| compound | symmetry | theory | result |
|---|---|---|---|
| Na2NiOsO6 | P21/c | r2SCAN+U | average Bader volume of Na 7.6 Å³; average Bader volume of Ni 8.4 Å³; average Bader volume of Os 8.8 Å³; average Bader volume of O 12.6 Å³ |
| C18H26F12HgN2P2S2 | P-1 | r2SCAN+rVV10 | electron effective mass for density of states calculations 3.2 m₀; conduction band effective density of states Nc at 300 K 1.5e+20 cm^-3; ΔE to next CB 0.75 eV; hole effective mass mh* 8.4 m₀; valence-band density-of-states effective mass 10 m₀; effective valence band density of states (300 K) 8.3e+20 cm^-3 |
| tetragonal Au₃MoTi₄ | P4/mmm | DFT (r2SCAN) | mean imaginary dielectric constant ε₂ due to interband transitions at wavelengths of 800 to 2500 nm 35 |
| orthorhombic C₃H₅NO₂SZn | P2₁2₁2₁ | r2SCAN+rVV10 | N 2p PDOS per atom integrated over occupied states 4.1; occupied N 2p band center relative to the valence band maximum -5.46 eV; H 1s PDOS per atom integrated over occupied states 0.6; occupied H 1s band center relative to the valence band maximum -5.83 eV; Zn 3d PDOS per atom integrated over occupied states 10; occupied Zn 3d band center relative to the valence band maximum -5.11 eV |